At the HSE06@PBE level, Ga5AlN6 (Cm) (-3.6% biaxial strain in the (001) plane, other dimensions held) shows a calculated minimum direct band gap of 4.098 eV. At the HSE06@PBE level, bütschliite K2CaC2O6 (biaxially strained by +3% in the (0001) plane) shows a calculated minimum direct band gap of 6.350 eV.